Computed values

We ran DFT (LDA) on HfPtCuIn [P4222] (remark: doubtful: it includes the strain energy of another functional's geometry) and found that its formation enthalpy is -0.4 eV per atom.
We ran hybrid DFT (HSE06) on Ag2CdGeS4 [I-42m, No. 121] and found that its formation enthalpy is -0.4 eV per atom.
When AuAs3O8 [C2/m] is calculated with DFT (PBEsol), the formation enthalpy is -0.9 eV per atom.
When yttrium iron boride (YFeB) [P4/nmm, No. 129] is calculated with vdW-DF-cx (remark: doubtful: it includes the strain energy of another functional's geometry), the formation enthalpy is -0.4 eV per atom.
We ran DFT (r2SCAN) on Hf2Mo [C2/m] and found that its formation enthalpy is -0.1 eV per atom.
When sodium calcium lutetium fluoride (NaCaLuF6) [P3, No. 143] is calculated with DFT (LDA) (remark: doubtful: it includes the strain energy of another functional's geometry), the formation enthalpy is -4.0 eV per atom.
When joséite-B (Bi4Te2S) is calculated with r2SCAN+D3(BJ), the formation enthalpy is -0.3 eV per atom.
We ran DFT (PBEsol) on In6N3P2As [Pmm2] and found that its formation enthalpy is 0.2 eV per atom.
When strontium gallium silicide (Sr4Ga3Si) [Pmm2, No. 25] is calculated with optPBE-vdW, the formation enthalpy is -0.5 eV per atom.
When Mg2Pb3GeSn2S8 [C2/m] is calculated with PET-MAD-S 1.6 (machine-learned potential), the formation enthalpy is -0.7 eV per atom.
When calcium nickel silicide (CaNi3Si2) [P6/mmm, No. 191] is calculated with DFT (PBEsol), the formation enthalpy is -0.7 eV per atom.
We ran r2SCAN+rVV10 on VW3S4Te4 [P3m1] and found that its formation enthalpy is -0.4 eV per atom.
We ran DFT (PBEsol) on molybdenum platinum silicide (MoPt3Si5) [P3m1, No. 156] and found that its formation enthalpy is -0.4 eV per atom.
We ran MACE-MPA-0 (machine-learned potential) on WMoCo6 [P-6m2] and found that its formation enthalpy is -0.1 eV per atom.
When C16H8Br2As2O2 [P21/c, No. 14] is calculated with rVV10 (remark: doubtful: the cells may differ in a second way, such as a distortion that only some of them made, so their differences needn't come from the stated change), the formation enthalpy is -0.1 eV per atom.
We ran DFT (r2SCAN) on silver manganese tin selenide (AgMnSnSe4) [Imma, No. 74] (remark: doubtful) and found that its formation enthalpy is -0.5 eV per atom.